First-principles data

Compound & Space group & Case & Method & Remark & Result \\
\hline
NbSiC$_{2}$ & R3m, rhombohedral & (11-20) surface, 8.0 Å slab & GGA-PBEsol & - & mean distance to the closest neighbouring atom 1.902 Å; distance between the top and bottom atomic planes of the slab 6.492 Å; minimum distance between any two atoms 1.812 Å \\
PdNiGeSi & Pmn21 & (010) surface, 5.7 Å film & GGA-PBE & - & DOS near E$_{F}$ (about ±0.2 eV) 0.550 states/eV per atom \\
boron nitride (BN) & - & point defect O$_\text{N}$ in a sheet, 1 of 16 replaced & r²SCAN & - & net magnetic moment of the simulation cell (spin only) 1 μ_B; highest spin magnetic moment among all atomic sites 0.093 μ_B \\
Sc$_{2}$TiSiO$_{7}$ & Cm, monoclinic & (010) surface, 12.9 Å slab & WC & - & IP 6.25 eV \\
SrAu$_{5}$ & P6/mmm, hexagonal & neutral point defect V$_\text{Sr}$, cell size N$_{atoms}$ = 54 & r²SCAN & - & mean outward relaxation of the nearest neighbours around the defect -0.029 Å; maximum host-atom displacement 0.189 Å \\
half-Heusler NiMnSb & F-43m & Ge substituting for Sb, 25% Ge & r²SCAN & - & DOS near E$_{F}$ (about ±0.4 eV) 0.341 states/eV per atom; spin polarization ratio near the Fermi energy 42.14 %; net magnetic moment of the simulation cell (spin only) 15.45 μ_B; highest spin magnetic moment among all atomic sites 3.926 μ_B \\
Al$_{2}$PAs & R3m, rhombohedral & neutral point defect V$_\text{P}$, 28-atom supercell, referenced to the pure elements & PET-OMat-S+D3(BJ) (machine-learned potential) & - & formation enthalpy 4.02 eV \\
Al$_{3}$Sb$_{2}$As & P3m1, trigonal & (11-20) surface, 4.3 Å slab & HSE06@PBE & - & calculated smallest direct gap 2.319 eV \\
WMo & Cmmm, orthorhombic & (100) surface, 6.3 Å slab & GGA-PBE & - & DOS near E$_{F}$ (about ±0.2 eV) 1.256 states/eV per atom \\
indium monoselenide (InSe) & R3m, rhombohedral & 2D sheet, 3-layer-thick film & PBE+D3(BJ) & - & energy of cleavage 0.31 J/m2 \\
Sn4SiGe3 & P3m1 & neutral Li interstitial, 32-atom cell & SCAN & - & DOS near E$_{F}$ (about ±0.4 eV) 0.167 states/eV per atom \\
PdAu & P-6m2 & (11-20) surface, 7.0 Å film & GGA-PBE & - & electron work function 5.00 eV \\
WMoN$_{2}$ & P3m1, trigonal & - & DFT-LDA & - & DOS near E$_{F}$ (about ±0.2 eV) 0.616 states/eV per atom; Hill shear modulus 69.78 GPa; Young's modulus (Voigt–Reuss–Hill average) 194.7 GPa; C$_{11}$ 370.3 GPa; C$_{12}$ 206.1 GPa; C$_{13}$ 284.0 GPa \\
Sn2SiGe3 & Imm2 & (100) surface, 6.3 Å film, hydrogen-capped & GGA-PBE & doubtful: it includes the strain energy of another functional's geometry & surface energy referenced to the bulk and molecular H$_{2}$ 0.326 J/m2 \\
orthorhombic barium fluoride & - & (010) surface, 8.2 Å slab & HSE06@PBE & - & EA 0.86 eV \\
In$_{2}$SnSiO$_{7}$ & Cm, monoclinic & (010) surface, 8.9 Å slab & GGA-PBEsol & - & EA 4.93 eV \\
Y$_{4}$P$_{2}$Se$_{3}$ & P-6m2, hexagonal & - & r²SCAN & - & highest Γ-point phonon frequency of the simulation cell 254.8 cm-1 \\
trirutile magnesium tantalate & - & (001) surface, 13.9 Å slab & GGA-PBE & - & EA 4.72 eV \\
Hf$_{3}$ZrGe$_{2}$Si$_{6}$ & C2, monoclinic & - & GGA-PBE & - & DOS near E$_{F}$ (about ±0.4 eV) 0.314 states/eV per atom \\
CaCdF4 & R-3m & Al substituting for Ca, 1 in 4 & WC & doubtful: it includes the strain energy of another functional's geometry & ΔE$_{sub}$ 3.93 eV \\
lanthanum aluminate (LaAlO$_{3}$) & I4/mcm, tetragonal & neutral point defect V$_\text{O}$ (site 2 of 2), 40-atom supercell, referenced to the pure elements & SevenNet-0 (machine-learned potential) & - & formation enthalpy 7.11 eV \\
TiSiN$_{2}$O & Cm, monoclinic & - & GGA-PBE & - & orientationally averaged effective hole mass (harmonic average) 1.375 m₀ \\
Cd5S2Se2Te & I-4m2 & - & Stillinger-Weber (force field) & - & softest optical mode frequency at q = 0 (negative if unstable) 52.36 cm-1 \\
TaTi & Pm-3m, cubic & (110) surface, 11.6 Å slab & GGA-PBE & - & electron work function 4.54 eV \\